Computed values

When orthorhombic TaRuIrCo [No. 47] is calculated with LAK, the average DOS within approximately ±0.2 eV of the Fermi level is 0.772 states/eV per atom and the mean magnitude of the group velocity on the Fermi surface is 3.902 10⁵ m/s.
We ran HSE on ZrNi4Sn [F-43m] and found that its average DOS within approximately ±0.2 eV of the Fermi level is 0.740 states/eV per atom.
We ran GGA-PBEsol on monoclinic ordered LaAl0.25Ga0.75 [No. 8] ((001) in-plane biaxial strain of -2%) and found that its average DOS within approximately ±0.2 eV of the Fermi level is 0.941 states/eV per atom, its strain energy is 5.940 meV/atom and its mean in-plane stress σ∥ (positive = tensile) is -1.868 GPa.
When MoAlGe [P3212] (on the lattice of MoSiGe) is calculated with GGA-PBEsol, the average DOS within approximately ±0.2 eV of the Fermi level is 0.579 states/eV per atom.
When MoP2 [Cmc21] (-1% uniaxial strain along [100]) is calculated with DFT-LDA, the average DOS within approximately ±0.2 eV of the Fermi level is 0.170 states/eV per atom.
When tetragonal MgPt2In [No. 139] is calculated with GGA-PBEsol, the average DOS within approximately ±0.2 eV of the Fermi level is 0.231 states/eV per atom, the mean magnitude of the group velocity on the Fermi surface is 10.61 10⁵ m/s, the modulus of rigidity (Hill average) is 63.02 GPa, the Young's modulus E in the Hill approximation is 166.8 GPa, the elastic stiffness constant C11 is 219.3 GPa and the elastic stiffness constant C12 is 112.7 GPa.
We ran rVV10 on tetragonal Mg3Cu2In [No. 123] and found that its average DOS within approximately ±0.2 eV of the Fermi level is 0.313 states/eV per atom.
We ran DFT-LDA on Sc2CuIn [P4/mmm] (at 1 GPa) and found that its average DOS within approximately ±0.2 eV of the Fermi level is 0.864 states/eV per atom and its mean magnitude of the group velocity on the Fermi surface is 2.825 10⁵ m/s.
When Pt3CuAl2 [P3m1] (on the lattice of Ag3CuAl2) is calculated with OFR2, the average DOS within approximately ±0.2 eV of the Fermi level is 0.515 states/eV per atom.
We ran GGA-PBEsol on Ti3Si [I4/mmm] (on the lattice of Ti3Ge) and found that its average DOS within approximately ±0.2 eV of the Fermi level is 0.952 states/eV per atom, its mean magnitude of the group velocity on the Fermi surface is 2.526 10⁵ m/s, its orientationally averaged unscreened plasma frequency is 3.579 eV, its in-plane Drude plasma frequency is 3.800 eV, its bare c-axis plasma frequency ωp,c is 3.088 eV and its ρ0λ averaged over transport directions is 12.63 10⁻¹⁶ Ω m².
We ran DFT-LDA on tetragonal LaRu2GeP [No. 107] (fixed SrRu2GeP cell) and found that its average DOS within approximately ±0.2 eV of the Fermi level is 0.463 states/eV per atom.
When WC-type molybdenum monophosphide ((11-20) in-plane biaxial strain of +2%) is calculated with GGA-PBEsol, the average DOS within approximately ±0.2 eV of the Fermi level is 0.396 states/eV per atom, the mean magnitude of the group velocity on the Fermi surface is 6.166 10⁵ m/s, the orientationally averaged unscreened plasma frequency is 5.483 eV, the ρ0λ averaged over transport directions is 11.11 10⁻¹⁶ Ω m², the strain energy is 16.62 meV/atom and the mean in-plane stress σ∥ (positive = tensile) is 9.281 GPa.